Simulation summary

crystal; symmetry; case; functional; remark; density of states within about 0.4 eV of the Fermi energy [states/eV per atom]
Ca3Pd2Au; Cmmm; neutral C interstitial, 24-atom cell; LDA; -; 0.426
TaIr2RuSi2; I4mm; -; r2SCAN+D3(BJ); doubtful: the average over energy may be far from the value at the Fermi level itself, and can even change the other way; 0.245
Ca4Au3Sb; I4/mmm; neutral Ca vacancy, 32-atom cell; r2SCAN+SOC; -; 0.359
Hf2WCr3; R-3m; -; M06-SX; -; 0.361